At the r2SCAN level, AgAlGeSe4 (space group I-4) (remark: without LO-TO splitting) shows a top zone-centre optical mode of 348 cm^-1.